r²SCAN run on orthorhombic Na5Ag2F8 in #65 finished: density = 3.96 g/cm³, cohesive energy = 3.59 eV/atom, states at Fermi level = 0.055 per eV per atom
GGA-PBE run on Zr3Ni4Sb4 in I-42m finished: density = 7.34 g/cm³, energy above competing phases = -43 meV/atom, cohesive energy = 5.06 eV/atom
r²SCAN run on LiAuO2 in I4122 finished: density = 8.34 g/cm³, energy above competing phases = 16 meV/atom, cohesive energy = 3.68 eV/atom
r²SCAN run on tetragonal PbSiO3 in #82 finished: density = 5.32 g/cm³, cohesive energy = 5.47 eV/atom; vs experiment: PbSiO3 (P2/c): density = 6.49 g/cm³ (crystalline)
GGA-PBE run on Ru3Sb2TeS3 in Pc finished: density = 7.42 g/cm³, energy above competing phases = 80 meV/atom, cohesive energy = 4.50 eV/atom
r²SCAN run on hexagonal CaTaN2 in #194 finished: density = 8.64 g/cm³, energy above competing phases = 74 meV/atom, cohesive energy = 6.28 eV/atom, states at Fermi level = 0.28 per eV per atom
r²SCAN run on orthorhombic LuPb3 in #59 finished: density = 11.67 g/cm³, energy above competing phases = 75 meV/atom, cohesive energy = 3.38 eV/atom, states at Fermi level = 0.52 per eV per atom
r²SCAN run on monoclinic La5CuS4 in #8 finished: density = 5.67 g/cm³, energy above competing phases = 25 meV/atom, cohesive energy = 5.49 eV/atom, states at Fermi level = 0.64 per eV per atom
r²SCAN run on orthorhombic YTh2Ni3Al3 in #38, nonmagnetic calculation finished: density = 7.91 g/cm³, cohesive energy = 5.14 eV/atom, states at Fermi level = 0.507 per eV per atom
r²SCAN+U run on tetragonal KSrCrF6 in #82 finished: density = 3.76 g/cm³, energy above competing phases = 38 meV/atom
r²SCAN run on cubic LuWO2 in #225 finished: density = 14.13 g/cm³, energy above competing phases = 1845 meV/atom, cohesive energy = 5.50 eV/atom, states at Fermi level = 0.35 per eV per atom
r²SCAN run on YNi5 in P6/mmm finished: density = 7.99 g/cm³, energy above competing phases = -33 meV/atom, cohesive energy = 4.84 eV/atom, states at Fermi level = 0.71 per eV per atom; vs experiment: density = 7.76 g/cm³ (CaCu5 type, X-ray density from lattice constants)